According to r2SCAN+rVV10, a shorted parallel-plate capacitor made of (0001)-oriented WZ Al0.67Sc0.33N and (111)-oriented, titanium-terminated TiN electrodes (8 cation planes thick, ordered alloy with zigzag chains of the rarer cation, rock-salt TiN strained to fit the film, abrupt single-domain model, with 1 N removed and 1 O added for each outermost cation at its top interface, polarized toward the top interface) (remark: not checked against measurements; the electrode is strained by up to 5.6%; a band edge is near the Fermi level in r2SCAN+rVV10, so carriers may spill into the film) has a Pz(film center)/Pz(bulk) of 97 %.
According to r2SCAN+rVV10, a polar Pca2_1 Hf0.5Zr0.5O2(001) slab between the Ta faces of two TaN(111) electrodes shorted together (8 cation planes thick, ordered alloy, rock-salt TaN strained to fit the film, abrupt single-domain model, polarization counted from cubic fluorite, with 1/2 N added for each outermost cation at its top interface, polarized away from the top interface) (remark: not checked against measurements; an electrode reconstructed) has a Pz(film center)/Pz(bulk) of 112 %.
According to r2SCAN+rVV10, a short-circuited Co(0001)/wurtzite Al0.75Y0.25N(0001)/Co(0001) capacitor (8 cation planes thick, ordered alloy with zigzag chains of the rarer cation, hcp Co strained to fit the film, abrupt single-domain model) (remark: not checked against measurements) has a Pz(film center)/Pz(bulk) of 101 %.
According to r2SCAN+rVV10, a shorted capacitor of tetragonal (P4mm) PbZr0.5Ti0.5O3 (001) between Ru(0001) electrodes (11 cation planes thick, ending in PbO, ordered alloy, hcp Ru strained to fit the film, single domain) (remark: not checked against measurements; an interface reacted) has a Pz(film center)/Pz(bulk) of 109 %.